Simulation summary

Crystal  Space group  Case  Theory  ⟨dNN⟩ [Å]  Film thickness t from the outermost nuclear positions [Å]  Separation of the closest pair of atoms [Å]
Zr₂Pt₂AlBi (110)  I4̄2d  t_film = 6.7 Å  r2SCAN  2.623  5.072  2.508
FrOsF6  R-3  (11-20) surface, 12.1 Å film  r2SCAN  2.047  10.88  1.879
PrCd₂ (112̄0)  P6/mmm  t_film = 10.2 Å  PBEsol  2.970  7.875  2.885
NbMoN2  P63/mmc  (11-20) surface, 4.3 Å film  r2SCAN  2.081  2.762  2.038
KBiSeTe (112̄0)  R3m  t_film = 4.4 Å  HSE06  2.852  2.364  2.646
ScVO₃ (112̄0)  R3̄  t_film = 10.3 Å  r2SCAN  1.958  9.589  1.708
Fe₈Si (110)  I4/mmm  t_film = 10.3 Å  PBEsol  2.427  9.338  2.421
La₃Ni₂Ge₂ (100)  Immm  t_film = 10.6 Å  r2SCAN  2.635  8.704  2.271